Simulation summary

According to MACE-MPA-0 (machine-learned potential), NiWO4 [P2/c] (+0.75% biaxial strain in the (010) plane) (remark: not the ground state) has a lowest Γ-point phonon frequency excluding acoustic modes (imaginary reported as negative) of 105.1 cm⁻¹.
According to MACE-MPA-0 (machine-learned potential), Ag2Fe2SeTe3 [C2] (remark: not the ground state) has a lowest Γ-point phonon frequency excluding acoustic modes (imaginary reported as negative) of 38.18 cm⁻¹.
At the DFT (r2SCAN) level, Ag3Sb [Pmmn] shows a lowest Γ-point phonon frequency excluding acoustic modes (imaginary reported as negative) of 47.06 cm⁻¹.
Experimentally, CuInS2 (chalcopyrite, I-42d) at ambient pressure has a thermal conductivity of 0.037 W/(cm K). At the DFT (PBEsol) level, roquesite (CuInS2) (under 4.5 GPa pressure) shows a lowest Γ-point phonon frequency excluding acoustic modes (imaginary reported as negative) of 62.94 cm⁻¹, an average lattice thermal conductivity at 300 K of 9.731 W/mK, an in-plane (⊥ c) lattice thermal conductivity at 300 K of 9.548 W/mK, a c-axis lattice thermal conductivity at 300 K of 10.10 W/mK and an average lattice thermal conductivity of the isotopically pure crystal at 300 K of 9.809 W/mK.
According to hybrid DFT (HSE06), SrNiSO6 [P312] has a lowest Γ-point phonon frequency excluding acoustic modes (imaginary reported as negative) of 129.5 cm⁻¹.
According to PET-MAD-S 1.6 (machine-learned potential), Ge4Sn2S4TeSe [Cm] (-1.5% biaxial strain in the (001) plane) (remark: doubtful: it relaxed to a cell whose proportions differ from the given one's by over 8%) has a lowest Γ-point phonon frequency excluding acoustic modes (imaginary reported as negative) of 46.65 cm⁻¹.
At the DFT (r2SCAN) level, Mg2Hg2Se3Te [#156] (biaxial ε∥ = +2%, (0001) plane) shows a lowest Γ-point phonon frequency excluding acoustic modes (imaginary reported as negative) of 18.83 cm⁻¹.
At the PET-MAD-S 1.6 (machine-learned potential) level, TlSbF6 [#148] shows a lowest Γ-point phonon frequency excluding acoustic modes (imaginary reported as negative) of 45.04 cm⁻¹.
According to MACE-MPA-0 (machine-learned potential), Li2InGaSe4 [#82] has a lowest Γ-point phonon frequency excluding acoustic modes (imaginary reported as negative) of 65.85 cm⁻¹.
According to DFT (r2SCAN), SrCaCdS3 [C2/c] has a lowest Γ-point phonon frequency excluding acoustic modes (imaginary reported as negative) of 14.18 cm⁻¹, a relative permittivity εr (electronic contribution, averaged over directions) of 5.341 and a mean long-wavelength refractive index of 2.311.
According to DFT (r2SCAN), Y2Co2RhGe [C2/m] has a lowest Γ-point phonon frequency excluding acoustic modes (imaginary reported as negative) of 69.56 cm⁻¹.
According to DFT (PBEsol), KNa2CaH5 [Immm] has a lowest Γ-point phonon frequency excluding acoustic modes (imaginary reported as negative) of -171.7 cm⁻¹, a relative permittivity εr (electronic contribution, averaged over directions) of 3.158 and a mean long-wavelength refractive index of 1.777.
According to rVV10, CrAu3 [#221] has a lowest Γ-point phonon frequency excluding acoustic modes (imaginary reported as negative) of 75.26 cm⁻¹.
At the PET-OMat-S (machine-learned potential) level, Hg4Cd3Se2Te5 [#160] shows a lowest Γ-point phonon frequency excluding acoustic modes (imaginary reported as negative) of 14.01 cm⁻¹.
At the PET-OMat-S (machine-learned potential) level, Y2ZrIr3 [#164] shows a lowest Γ-point phonon frequency excluding acoustic modes (imaginary reported as negative) of 60.64 cm⁻¹.
According to DFT (r2SCAN), LuWN3 [Ama2] has a lowest Γ-point phonon frequency excluding acoustic modes (imaginary reported as negative) of 70.90 cm⁻¹, a relative permittivity εr (electronic contribution, averaged over directions) of 7.000 and a mean long-wavelength refractive index of 2.646.
At the DFT (PBEsol) level, KPbSb [#129] shows a lowest Γ-point phonon frequency excluding acoustic modes (imaginary reported as negative) of 38.23 cm⁻¹.
At the SevenNet-0 (machine-learned potential) level, NiGe2 [#225] shows a lowest Γ-point phonon frequency excluding acoustic modes (imaginary reported as negative) of 137.4 cm⁻¹.
According to PET-OMat-S (machine-learned potential), TiMoCu2Ge4 [#99] has a lowest Γ-point phonon frequency excluding acoustic modes (imaginary reported as negative) of 89.90 cm⁻¹.
At the DFT (r2SCAN) level, Cu2Te [P43212] shows a lowest Γ-point phonon frequency excluding acoustic modes (imaginary reported as negative) of -38.50 cm⁻¹.
At the PET-MAD-S 1.6 (machine-learned potential) level, Hg4Se3Te [#166] shows a lowest Γ-point phonon frequency excluding acoustic modes (imaginary reported as negative) of -70.51 cm⁻¹.
According to PET-OMAD-S+D3(BJ) (machine-learned potential), β-V2O5 [#11] (biaxial ε∥ = +2.4%, (001) plane) has a lowest Γ-point phonon frequency excluding acoustic modes (imaginary reported as negative) of 53.97 cm⁻¹.
According to DFT (r2SCAN), HfPtRhIn [F-43m] has a lowest Γ-point phonon frequency excluding acoustic modes (imaginary reported as negative) of 82.01 cm⁻¹.
According to DFT (r2SCAN), HgCu4 [#87] ([110] axis strained uniaxially by -2%) has a lowest Γ-point phonon frequency excluding acoustic modes (imaginary reported as negative) of 103.7 cm⁻¹.
At the rev-vdW-DF2 level, HgBr [#139] shows a lowest Γ-point phonon frequency excluding acoustic modes (imaginary reported as negative) of 33.60 cm⁻¹.
At the rVV10 level, TaNbO2Br4I2 [#8] (uniaxially strained by +1.6% along [001], zero transverse strain) shows a lowest Γ-point phonon frequency excluding acoustic modes (imaginary reported as negative) of -89.72 cm⁻¹.
At the DFT (r2SCAN) level, BaGd2O3 [P-3m1] (remark: not the ground state) shows a lowest Γ-point phonon frequency excluding acoustic modes (imaginary reported as negative) of 82.13 cm⁻¹.
According to DFT (r2SCAN), Y2TeH4 [#166] (keeping the La2TeH4 lattice) has a lowest Γ-point phonon frequency excluding acoustic modes (imaginary reported as negative) of 55.57 cm⁻¹.
According to MACE-MPA-0 (machine-learned potential), TbCo2B2 [#139] (remark: not the ground state) has a lowest Γ-point phonon frequency excluding acoustic modes (imaginary reported as negative) of 140.4 cm⁻¹.
At the hybrid DFT (HSE06) level, TiCu2Al [#225] (biaxial ε∥ = -1%, (110) plane) shows a lowest Γ-point phonon frequency excluding acoustic modes (imaginary reported as negative) of 144.9 cm⁻¹.
According to DFT (r2SCAN), AlBN2 [#115] (under 2.5 GPa pressure) has a lowest Γ-point phonon frequency excluding acoustic modes (imaginary reported as negative) of 251.5 cm⁻¹, an average lattice thermal conductivity at 300 K of 134.3 W/mK, an in-plane (⊥ c) lattice thermal conductivity at 300 K of 155.2 W/mK, a c-axis lattice thermal conductivity at 300 K of 92.65 W/mK and an average lattice thermal conductivity of the isotopically pure crystal at 300 K of 138.4 W/mK.
At the DFT (r2SCAN) level, Si3Ge3N8 [#166] (keeping the Zr3Si3N8 lattice) shows a lowest Γ-point phonon frequency excluding acoustic modes (imaginary reported as negative) of 158.5 cm⁻¹.